TiVO4 (Cmmm), +1.5% uniaxial strain along [001] by DFT-PBE -> longest Ti bond length in the first coordination shell 2.012 Å, mean strain normal to the load axis -0.511 %
TiTaNb$_{2}$Co$_{4}$ (Amm2), +0.8% strain applied along the [001] axis by DFT-PBEsol -> longest Ti bond length in the first coordination shell 2.860 Å, mean strain normal to the load axis -0.300 %